formula & case & theory & remark & result \\
\hline
a-ZrO2/a-Al2O3 stack & Zr atom (bonded to 7 O at 1.99 to 2.35 Å; 2.0 Å from the defect's centre; 2.4 Å into the amorphous ZrO2 from the interface) at an O vacancy (charge +2; 4.2 Å into the amorphous ZrO2 from the interface) in a stack & r2SCAN ΔSCF on HSE06 geometries & atoms' shifts narrowly missed their lab check; one small model of the interface; includes a wider rearrangement of the stack; atoms move off their sites & core-level Zr 3d binding-energy shift (relative to the mean line inside the amorphous ZrO2 without the defect) 0.58 eV \\
polar orthorhombic (Pca21) HfO2 with S on 3.12% of the anion sites & stress-free, Hf32O62S2 cell & LDA & not checked against measurements & mean optical permittivity 5.40 \\
NH3-assisted Si(NH2)2(OH)-N(SiH3)2 + H2O reaction (aqueous Si–N cleavage, silicon nitride cluster model) & 1 M etchant, 3 more waters treated explicitly, associative channel & r2SCAN-D4/SMD//B3LYP-D4 & this method missed its lab check; the change with temperature is unreliable; probably overstates the barrier, as another protonated group would leave first; ωB97M-V's Si-N barriers are far below those from measured etch rates & log10 of the Eyring rate per bond in s⁻¹ (80 °C, 1 mol/L of etchant) 1.2 \\
a-In-Zn-O (cation ratio In:Zn = 1:2) & O atom (bonded to 1 In and 2 Zn; to 1 In and 3 Zn without the defect; 1.48 Å from the defect) at interstitial H (charge +1; as a hydroxyl; nearest metals Zn at 2.3 Å, Zn at 2.4 Å, Zn at 2.5 Å, In at 2.6 Å and Zn at 2.7 Å) & LAK on r2SCAN geometries & such values missed their lab check; a learned potential made the glass; includes a lasting rearrangement of the glass & quadrupole coupling C_Q of ¹⁷O 2.64 MHz \\